Calculations on the reaction Cu(hfac)(cod)* → Cu(CF3C(O)CC(CF3)O)(cod)* + H* on Al-terminated θ-CuAl2(001) precovered with 3.8 C2H5 per nm² (1.83 nm² cell, cod: 1,5-cyclooctadiene, hfac: hexafluoroacetylacetonate) with RPBE//rev-vdW-DF2 (remark: the surface itself rearranges; the layer rearranges into a higher form than its reference, and a lower one may exist; it binds differently on the clean surface) yield a change in transition-state energy from the clean surface, with both energies relative to the gas of 2.65 eV.

With rev-vdW-DF2, we obtain for the reaction Ti(N(CH3)2)3(Cp)* → Ti(N(CH3)2)2(Cp)* + N(CH3)2* on Si-terminated C54-TiSi2(111) precovered with 13.2 H per nm² (1.82 nm² cell) (remark: this method missed its lab check on clean surfaces' barriers; the surface itself rearranges; counts from the reactant's rearranged layer; the top may be too high, as its layer is in a higher form than the reactant's; the search may have missed a lower arrangement of the layer; may include a further rebuilding of the surface; it binds differently on the clean surface) a change in transition-state energy from the clean surface, with both energies relative to the gas of 0.85 eV.